[LAK on r2SCAN geometries] low-density non-crystalline InGaZnO4 (mass density 5.53 g/cm³), O atom (bonded to 1 In and 2 Zn at 1.87 to 2.08 Å), defect-free, quenched sample 8 (remark: such values missed their lab check; a learned potential made the glass): ¹⁷O QCC (C_Q) = 3.99 MHz